Simulation summary

Compound & Symmetry & System & Method & Remark & Result \\
\hline
otherwise H-passivated Si(001)-(2×1) surface & - & band of the C-Si stretch of SiH3 bonded to C (mixed with the symmetric Si-C stretch of C bonded to four Si; one mode per cell) at the reacting site after the step Si2H6(g) → SiH3* + SiH3* (at the two atoms of one dimer (bare Si and bare C)), 2.4 nm² per periodic cell & r2SCAN+rVV10 & the product may have lower forms & harmonic normal-mode frequency 785 cm^-1; harmonic freq. (deuterated, H → D) 784 cm^-1 \\
amorphous Si3N4 with 4.3 NH2 and 4.3 NH per nm² & - & band of the umbrella of CH3 bonded to Si (3 modes per cell) at the reacting site after the step N-H* + SiMe3(NMe2) → N-SiMe3* + HNMe2, 1.2 nm² cell & r2SCAN+rVV10 & such values missed their lab check in r2SCAN+rVV10; one small patch, and a learned potential made the glass; the product may have lower forms & ω$_{harm}$ (intensity-weighted mean) 1255 cm^-1; harmonic freq. (deuterated, H → D) 996 cm^-1 \\
hydroxylated α-cristobalite SiO$_{2}$(101) (single silanols, 4.9 OH/nm²) & - & band of the O-H stretch of OH bonded to Si (2 modes per cell) at the reacting site before the step O-SiMe3* + AlCl3 → O-AlCl2* + SiMe3Cl (earlier: SiMe3(NMe2) binds at O-H and loses NMe2 as HNMe2), 1.6 nm² per periodic cell & r2SCAN+rVV10 & such values missed their lab check in r2SCAN+rVV10 & ω$_{harm}$ (intensity-weighted mean) 3782 cm^-1; Morse estimate of the anharmonic vibrational wave number 3593 cm^-1; harmonic freq. (deuterated, H → D) 2754 cm^-1 \\
hydroxyl-terminated α-Al$_{2}$O$_{3}$(0001) (15.3 μ-OH/nm²) & - & gain peak (mostly the symmetric C-H stretch of CH3 bonded to O) in the infrared difference spectrum (after less before, reacting groups only, field normal to the surface, 20 cm-1 line width) of the step O-H* + SiPh(OMe)3 → O-SiPh(OMe)2* + MeOH, 1.4 nm² per periodic cell & r2SCAN+rVV10 & such values missed their lab check in r2SCAN+rVV10; the product may have lower forms & harmonic normal-mode frequency 2991 cm^-1 \\
zinc-blende ZnSe & F-43m & Al on Zn's site next to In on Zn's site, charge 0, Cs symmetry, local vibrational mode: the highest of 3, mainly a stretch of Se-Al & PBEsol at r2SCAN's lattice & - & harmonic vibrational frequency (64-site supercell, single k-point) 345 cm^-1 \\
cubic O$_{3}$Sc$_{2}$ & Ia-3 & nitrogen–magnesium complex (NO–MgSc), charge +3, C1 symmetry, local vibrational mode: the 2nd highest of 2, an asymmetric O-N-O stretch & HSE06 at r2SCAN's lattice & its lab check passed, but had no case like this & mode frequency (harmonic) 1014 cm^-1 \\
amorphous InGaZnO4 with 6.9 OH per nm² & - & band of the bend of OH bonded to In and Zn (the higher in wavenumber of 2 such; one mode per cell) at the reacting site after the step O-H* + O-SiH2(NHtBu)* → (O)2SiH2* + tBuNH2 (earlier: SiH2(NHtBu)2 binds at O-H and loses NHtBu as tBuNH2), 1.2 nm² cell & GGA-PBEsol & such values missed their lab check in r2SCAN+rVV10; one small patch, and a learned potential made the glass; the product may have lower forms & harmonic normal-mode frequency 868 cm^-1 \\
zincblende InP & - & nitrogen–cadmium complex (NP–CdIn), charge -1, C3v symmetry, local vibrational mode: the 2nd highest of 2 & RPBE at r2SCAN's lattice & - & harmonic vibrational frequency (64-site supercell, single k-point) 383 cm^-1 \\